Sb substituting for Sc in ScZrS [P4/nmm] (1 in 8) was studied in optB86b-vdW, where its electronic DOS in a window of about ±0.4 eV centered on the Fermi energy equals 0.726 states/eV per atom.
Au₆CaSi₂ [P4/mmm] was studied in DFT (PBEsol), where its electronic DOS in a window of about ±0.4 eV centered on the Fermi energy equals 0.304 states/eV per atom.
Within HISS, Sc₃Sb₂Te [P6₃/mmc] is found to have an electronic DOS in a window of about ±0.4 eV centered on the Fermi energy of 0.315 states/eV per atom.
Mo_{Ta} (site 2 of 4) in ordered Ta₀.₅Nb₀.₅As₀.₁₂₅P₀.₈₇₅ [Cm] (1/8 substitution) was studied in r2SCAN+SOC, where its electronic DOS in a window of about ±0.4 eV centered on the Fermi energy equals 0.249 states/eV per atom.
P_{Si} (next to 3 C) in Ge₂SiC [Pm] (1/6 substitution) was studied in DFT-LDA, where its electronic DOS in a window of about ±0.4 eV centered on the Fermi energy equals 0.108 states/eV per atom.
La_{Y} (14-fold site) in InPd₄Y₅ [P4/mmm] (1/20 substitution) was studied in r2SCAN meta-GGA, where its electronic DOS in a window of about ±0.4 eV centered on the Fermi energy equals 0.601 states/eV per atom.
Within DFT (PBEsol), Ga substituting for Al (site 1 of 3) in LaScAl4 [Pmma] (1 in 16) is found to have an electronic DOS in a window of about ±0.4 eV centered on the Fermi energy of 0.567 states/eV per atom.
Al_{Si} (next to 3 Hf, 1 Si and 5 Ti) in Ti₃Hf₂Si₄ [P2₁/c] (12.5% Al doping) was studied in HLE17, where its electronic DOS in a window of about ±0.4 eV centered on the Fermi energy equals 0.726 states/eV per atom.